Calculated properties

OH-terminated amorphous SiO2 (4.1 OH nm⁻²), band of the antisymmetric deformation of CH3 bonded to O (6 modes per cell) at the reacting site before the step O-H* + O-Hf(OMe)3* → (O)2Hf(OMe)2* + MeOH (earlier: Hf(OMe)4 monomer binds at O-H and loses OMe as MeOH), cell area 1.5 nm² by PBEsol (remark: not checked against measurements; one small patch, and a learned potential made the glass) -> infrared intensity per cell for polarization perpendicular to the surface 4.6 km/mol
monoclinic ZrO2, Sc_Zr-V_O, charge state 0, total spin 1/2, O site with CN = 3 (avg. O–Zr 2.09 Å), point group ≈ C1 by PBEsol on HSE06 geometries -> total oxygen spin population 0.31 electrons, total scandium spin population 0.13 electrons, total zirconium spin population 0.56 electrons
(21-33) twin boundary of TiB2 with the AlB2 structure by r²SCAN + Landauer transport (remark: this method missed its lab check on pure metals' clean boundaries) -> RA 4.50 fΩ m², average electron reflection coefficient 59.6 %, Landauer conductance per unit area 0.1324 ×10¹⁵ S/m²
O interstitial (O_i) near the interface, m-HfO2(001) on a-SiO2, 0.3 Å into the monoclinic HfO2 from interface 2, bonded to 2 O at charge +2, bonded to 2 Hf + 1 Si at charge -2 by r²SCAN (remark: one site in one model; a metastable level in HSE06; the same calculation in HSE06 missed its lab check) -> 0/-1 transition energy with respect to the valence-band top of monoclinic HfO2 1.82 eV, -1/-2 transition energy with respect to the valence-band top of monoclinic HfO2 1.55 eV
Sn migration in bulk Rh by r²SCAN (remark: this method missed its lab check) -> Q = E_f + E_m (E_f = 0 if no defect must form) 3.42 eV
amorphous multicomponent oxide with In, Ga and Zn cations in a mole ratio of 3:1:1, Zn atom (bonded to 4 O; 3.91 Å from the defect) at interstitial H (charge -1; as H on metal; nearest metals In at 1.9 Å, In at 2.2 Å, Ga at 2.8 Å, Zn at 2.9 Å and In at 2.9 Å) by HSE06 on r²SCAN geometries (remark: such values missed their lab check; a learned potential made the glass; usually not the lowest form at this charge) -> ⁶⁷Zn quadrupolar coupling constant C_Q 29.7 MHz
amorphous gallium zinc oxide with an atomic Ga:Zn ratio of 2:1, O atom (bonded to 3 Ga and 1 Zn at 1.95 to 2.09 Å), pristine structure from quench run 5 by HSE06 on r²SCAN geometries (remark: such values missed their lab check; a learned potential made the glass) -> ¹⁷O C_Q 2.02 MHz
wurtzite AlN [P63mc], As on N's site, net spin 1 μB at charge +1 and 0 μB at charge 0 by DD-r²SCAN -> total mass-weighted distortion ΔQ (+1/0) 1.64 amu^½ Å, largest shift in atomic position between the relaxed +1 and 0 charge states 0.24 Å